DFT results

According to r2SCAN, SnMnS3 in P21/m has a density of states within about 0.2 eV of the Fermi level of 0.251 states/eV per atom, a spin polarisation near the Fermi level of 72.88 % and a largest spin moment on one atom of 3.207 μB.
At the BLYP level, Sc4Ag2MgAl in R-3m shows a density of states within about 0.2 eV of the Fermi level of 1.129 states/eV per atom.
At the TM level, VSn2S4Se2 in P-3m1 shows a density of states within about 0.2 eV of the Fermi level of 0.412 states/eV per atom, a spin polarisation near the Fermi level of 87.09 % and a largest spin moment on one atom of 1.349 μB.
At the r2SCAN level, Nb3VCo2Si4 in C2 shows a density of states within about 0.2 eV of the Fermi level of 0.640 states/eV per atom, a shear modulus (Hill average) of 132.5 GPa, a Young's modulus (Hill average) of 330.6 GPa, a Poisson's ratio (Hill average) of 0.247, a longitudinal speed of sound in a polycrystal of 7.613 km/s and a transverse speed of sound in a polycrystal of 4.412 km/s.
At the PBEsol level, Mn4CoAl5 in P4/mmm (+1% (001) biaxial strain) shows a density of states within about 0.2 eV of the Fermi level of 0.491 states/eV per atom, a spin polarisation near the Fermi level of -27.81 %, a largest spin moment on one atom of 2.224 μB, an energy relative to the unstrained cell of 1.348 meV/atom and a mean in-plane stress, positive in tension of 1.758 GPa.
At the r2SCAN-L level, triniobium aluminide in P4/mmm ([110], [001] shear strain component = +1.5%) shows a density of states within about 0.2 eV of the Fermi level of 0.674 states/eV per atom.
At the PBEsol level, AgZnIn2 in R-3m (-2.4% (0001) biaxial strain) shows a density of states within about 0.2 eV of the Fermi level of 0.314 states/eV per atom, a mean Fermi velocity of 9.452 10⁵ m/s, an energy relative to the unstrained cell of 6.838 meV/atom and a mean in-plane stress, positive in tension of -2.465 GPa.
According to r2SCAN, MoRuCo in Amm2 (+0.5% (001) biaxial strain) has a density of states within about 0.2 eV of the Fermi level of 0.949 states/eV per atom, an energy relative to the unstrained cell of 1.083 meV/atom and a mean in-plane stress, positive in tension of 2.603 GPa.
According to r2SCAN, WRh3 in Pm-3m has a density of states within about 0.2 eV of the Fermi level of 0.671 states/eV per atom, a mean Fermi velocity of 4.134 10⁵ m/s, a shear modulus (Hill average) of 169.2 GPa, a Young's modulus (Hill average) of 429.8 GPa, an energy relative to the P63/mmc structure of 55.13 meV/atom and a Poisson's ratio (Hill average) of 0.270.
According to HSE06, VTaMoIr in F-43m has a density of states within about 0.2 eV of the Fermi level of 0.644 states/eV per atom, a mean Fermi velocity of 3.589 10⁵ m/s, a shear modulus (Hill average) of 121.3 GPa, a Young's modulus (Hill average) of 317.6 GPa, an elastic constant C11 of 471.2 GPa and an elastic constant C12 of 181.6 GPa.
According to r2SCAN-L, CaAg6Ge2 in P4/mmm (lattice fixed to that of CaAg6Sn2) has a density of states within about 0.2 eV of the Fermi level of 0.300 states/eV per atom.
According to LAK, Li2CaZrAs4 in P4mm (+0.75% biaxial strain in the (110) plane) has a density of states within about 0.2 eV of the Fermi level of 0.316 states/eV per atom, an energy relative to the unstrained cell of 0.704 meV/atom and a mean in-plane stress, positive in tension of 0.746 GPa.
According to r2SCAN, Rh4NiCu5 in P3m1 (under biaxial strain of +1% in the (0001) plane, other dimensions fixed) has a density of states within about 0.2 eV of the Fermi level of 0.854 states/eV per atom, a spin polarisation near the Fermi level of -17.03 %, a largest spin moment on one atom of 0.842 μB, an energy relative to the unstrained cell of 3.875 meV/atom and a mean in-plane stress, positive in tension of 4.693 GPa.
At the LDA level, Mg4RhPd2Ag in R-3m (+1.5% (11-20) biaxial strain) shows a density of states within about 0.2 eV of the Fermi level of 0.414 states/eV per atom.
At the PBEsol level, MoIrNi in P21/m (-0.5% (001) biaxial strain) shows a density of states within about 0.2 eV of the Fermi level of 0.747 states/eV per atom, an energy relative to the unstrained cell of 0.887 meV/atom and a mean in-plane stress, positive in tension of -2.229 GPa.
At the PBEsol level, W2Au in I4/mmm shows a density of states within about 0.2 eV of the Fermi level of 0.681 states/eV per atom and a mean Fermi velocity of 5.308 10⁵ m/s.